DFT results

hexagonal ZnLaMg₂Sb₃ in No. 194 | DFT-r2SCAN | enthalpy of formation: -0.7 eV atom⁻¹
monoclinic Cd₂Mg₃S₂Te₃ in No. 8 | DFT-r2SCAN | enthalpy of formation: -1.0 eV atom⁻¹